Computed values

At the HSE06 trap levels in multiphonon rate equations with Poisson's equation level, a 3-fold coordinated fluorine atom in a 2 nm HfO₂ dielectric (1.07 nm SiO₂ underlayer, +0.4 V dipole) shows a log10 of the threshold drift in mV of -0.923.